Simulation summary

When Lu2ScAlO6 in No. 148 is calculated with SevenNet-l3i5 (machine-learned potential), the Voigt–Reuss–Hill shear modulus is 79.14 GPa, the Hill-averaged Young's modulus is 199.8 GPa, the c11 is 326.4 GPa, the c12 is 132.7 GPa, the c13 is 48.99 GPa and the c33 is 207.3 GPa.